DFT results

Calculations on a Ga atom (bonded to 4 O; to 5 O without the defect; 3.40 Å from the defect) at interstitial H (charge -1; as a hydroxyl; nearest metals Ga at 2.4 Å, Ga at 2.6 Å, In at 2.7 Å, Ga at 2.9 Å and In at 2.9 Å) in a-In-Ga-O (cation ratio In:Ga = 1:2) with LAK on r²SCAN geometries (remark: such values missed their lab check; a learned potential made the glass; metals trap two of the electrons, and in HSE06 such forms are almost never as stable as charge +1; includes a lasting rearrangement of the glass) yield a ⁷¹Ga C_Q of 20.0 MHz. With r2SCAN, we obtain for a Ga atom (bonded to 4 O; 2.55 Å from the defect) at interstitial H (charge -1; as H on metal; nearest metals Ga at 1.6 Å, Ga at 2.5 Å, Ga at 2.9 Å, Ga at 3.0 Å and Ga at 3.2 Å) in a-Ga-Zn-O (cation ratio Ga:Zn = 2:1) (remark: such values missed their lab check; a learned potential made the glass; usually not the lowest form at this charge) a ⁷¹Ga C_Q of -17.6 MHz and an asymmetry parameter η of the electric field gradient tensor of 0.71.